* Mn3Sb2O4I4 in Cmce: r2SCAN+U+rVV10 and HSE06 frequency of the highest polar LO mode 682 cm⁻¹
* BaSrCaSeO6 in F-43m: r2SCAN ion-clamped dielectric constant 3.73, ionic dielectric constant 14.9, optical refractive index 1.93, birefringence magnitude 0.000, below-gap reflectance 0.101, electronic dipole polarizability 15.2 Å³ per formula unit